Computed values

Co3NiSi8 (space group Cmmm), at 16 GPa
functional: RPBE
density of states within about 0.4 eV of the Fermi level: 0.254 states/eV per atom

Ag2ZnIn2S5 (space group P3m1)
functional: optB88-vdW
density of states within about 0.4 eV of the Fermi level: 0.339 states/eV per atom

ZrTi2MoSi8 (space group C222)
functional: PW91
density of states within about 0.4 eV of the Fermi level: 0.347 states/eV per atom

W2SeO9 (space group P4/mmm), at 3 GPa
functional: r2SCAN
remark: doubtful
density of states within about 0.4 eV of the Fermi level: 0.270 states/eV per atom